When a zinc tin phosphide (100)/zinc germanium arsenide (100) junction, coincidence cell 2 is calculated with r²SCAN+rVV10 (remark: not checked against measurements), the barrier height for holes going from ZnSnP2 to ZnGeAs2 is -0.39 eV and the barrier height for electrons going from ZnGeAs2 to ZnSnP2 is 0.30 eV.